Computed values

At the r2SCAN+rVV10 level, tetrakis(dimethylamido)hafnium adsorbed on a full inhibitor layer of butylphosphonic acid (bound by BuPO3H2 → PC4H10O3* + ½ H2; 5.6 per nm²), less one molecule per cell, on bare TiN(100) (1.78 nm² cell) shows a shortest distance from the molecule's H to an inhibitor's H of 2.29 Å, a height of the precursor's Hf above the undisturbed layer's top heavy atom of 3.3 Å and a net Bader charge of the adsorbed molecule of 0.01 e.